DFT results

crystal & space group & theory & result \\
\hline
(10-1) C6 Nb1 Ti5 surface & C2/m & r2SCAN & vacuum work function 4.20 eV \\
Ca1 In3 & Pm-3m & revTPSS & average volume per atom 24.8 A^3/atom \\